Calculations on an In atom (bonded to 5 O; 3.28 Å from the defect) at an O vacancy holding two H (charge 0; as two H on metals; the missing O was bonded to 3 In and 1 Ga; nearest metals Ga at 1.9 Å, In at 2.3 Å, In at 2.4 Å, In at 2.8 Å and In at 3.6 Å) in low-density amorphous structure of InGaZnO4 at 5.53 grams per cubic centimetre with LAK on r2SCAN geometries (remark: such values missed their lab check, which had only other elements; a learned potential made the glass; includes a lasting rearrangement of the glass) yield a ¹¹⁵In quadrupolar coupling constant C_Q of 167 MHz.

With HSE06 on r2SCAN geometries, we obtain for an In atom (bonded to 6 O; 2.92 Å from the defect) at interstitial H (charge -1; as H on metal; nearest metals Zn at 1.6 Å, In at 2.1 Å, In at 2.9 Å, In at 3.0 Å and In at 3.1 Å) in amorphous In-Ga-Zn oxide (In:Ga:Zn = 4:2:3) (remark: such values missed their lab check, which had only other elements; a learned potential made the glass; usually not the lowest form at this charge) a ¹¹⁵In quadrupolar coupling constant C_Q of -129 MHz.

Calculations on an In atom (neighbours O at 2.02, 2.02, 2.13, 2.15 and 2.17 Å; nearest metal Zn at 3.08 Å; 2.52 Å from the defect) at interstitial H (charge +1; as a hydroxyl; nearest metals In at 2.4 Å, In at 2.5 Å, Ga at 2.6 Å, In at 2.8 Å and In at 3.0 Å) in amorphous In-Ga-Zn oxide (In:Ga:Zn = 2:1:1) with r²SCAN (remark: such values missed their lab check, which had only other elements; a learned potential made the glass) yield a ¹¹⁵In quadrupolar coupling constant C_Q of -222 MHz and a η_Q of 0.86.